First-principles data

(110)-oriented Ba₂FeBiO₆ surface in #225, 5.8 Å film | DFT (PBEsol) (remark: not the ground state) | conduction band minimum below the vacuum level: 4.2 eV
(010)-oriented Ga₂Si₂O₇ surface in #14, 14.1 Å film | HSEsol | conduction band minimum below the vacuum level: 4.4 eV
γ′-GaSe in R-3m, sheet, 1 layer | HSE06+D3 | conduction band minimum below the vacuum level: 3.5 eV; vs measured: GaSe (phase not stated): electron affinity = 3.35 eV
(110)-oriented chalcopyrite lithium aluminum telluride surface, 6.7 Å film | HSE06 hybrid DFT | conduction band minimum below the vacuum level: 3.5 eV
RuInO4 in P2/c, (001) surface, 10.4 Å film | r2SCAN meta-GGA (remark: not the ground state) | conduction band minimum below the vacuum level: 5.4 eV
(001)-oriented barium chromate surface in #63, 11.9 Å film | r2SCAN meta-GGA | conduction band minimum below the vacuum level: 4.5 eV
(112̄0)-oriented GeHfO₃ surface in #160, 8.6 Å film | EV93 | conduction band minimum below the vacuum level: 2.5 eV
InAsS₃, sheet | r2SCAN meta-GGA | conduction band minimum below the vacuum level: 4.8 eV
(100)-oriented Si₂GeSn surface in #40, 12.1 Å film, hydrogen-capped | r2SCAN meta-GGA | conduction band minimum below the vacuum level: 3.6 eV
(100)-oriented CsTl₂NbTe₄ surface in #121, 12.3 Å film | optB88-vdW | conduction band minimum below the vacuum level: 4.0 eV
(100)-oriented Ga₅PSb₄ surface in #44, 4.2 Å film | sX-LDA | conduction band minimum below the vacuum level: 4.0 eV
SnSi3 in Imm2, (010) surface, 6.6 Å film, hydrogen-capped | r2SCAN meta-GGA | conduction band minimum below the vacuum level: 3.7 eV
(100)-oriented Hg₅SeTe₄ surface in #82, 15.3 Å film | DFT (PBEsol) | conduction band minimum below the vacuum level: 4.6 eV
(110)-oriented In₂AsSb surface in #122, 13.4 Å film | DFT-LDA | conduction band minimum below the vacuum level: 4.5 eV
zirconium trisulfide in #11, sheet, 2 layers | HSE06@PBE | conduction band minimum below the vacuum level: 4.3 eV
(010)-oriented GaAl₃N₂P₂ surface in #8, 3.5 Å film | DFT-LDA | conduction band minimum below the vacuum level: 3.2 eV